The point defect B_N (next to 3 Hf and 3 Zr) in TiZr2Hf2N5 (#166) (6.67% B) was studied in PW91, where its mean density of states in a window of roughly ±0.4 eV centred on E_F equals 0.330 states/eV per atom. The point defect Sn_Al (next to 12 Al) in Al3Cu (#123) (1 in 24) was studied in DFT-LDA, where its mean density of states in a window of roughly ±0.4 eV centred on E_F equals 0.331 states/eV per atom. Within DFT-LDA, AgMo2KC2 (#187) (remark: doubtful: the average over energy may be far from the value at the Fermi level itself, and can even change the other way) is found to have a mean density of states in a window of roughly ±0.4 eV centred on E_F of 0.656 states/eV per atom. The point defect Ti_Nb in NbTaHfC3 (#107) (1 in 5) was studied in RPBE, where its mean density of states in a window of roughly ±0.4 eV centred on E_F equals 0.305 states/eV per atom. Sc substituting for Zr (site 3 of 3) in Hf3Zr2Sn (Pmm2) (1 in 8) was studied in vdW-DF-cx, where its mean density of states in a window of roughly ±0.4 eV centred on E_F equals 0.924 states/eV per atom. The point defect Pd_Ni (site 1 of 3) in Ni3PtCo2Si6 (#6) (16.7% Pd) was studied in GGA-PBE, where its mean density of states in a window of roughly ±0.4 eV centred on E_F equals 0.285 states/eV per atom. Within GGA-PBEsol, the point defect Va_N^{0} (site 1 of 2) in Ti5CN4 (#12) (30-atom cell) is found to have a mean density of states in a window of roughly ±0.4 eV centred on E_F of 0.360 states/eV per atom. Within MS2, TiMo2HfO8 (#47) is found to have a mean density of states in a window of roughly ±0.4 eV centred on E_F of 0.280 states/eV per atom, a DOS spin polarization near E_F of 96.37 % and a maximum spin magnetic moment on a single atom of 1.723 Bohr magnetons.